Within GGA-PBE, the (010) surface of CaTi2O5 (Pmmn) (5.9 Å film) is found to have a surface energy of 0.64 J/m2.
a cubic ZrN(001) slab (9.2 Å thick film) was studied in PET-OMAD-S (machine-learned potential), where its surface energy equals 1.42 J/m2.
Within PET-MAD-S 1.6 (machine-learned potential), an orthorhombic Ag3Sn(100) slab (4.8 Å thick film) is found to have a surface energy of 0.68 J/m2.
an orthorhombic Ni2GeSi(010) slab (Pmn21) (15.7 Å thick film) was studied in PET-OMat-S (machine-learned potential), where its surface energy equals 1.54 J/m2.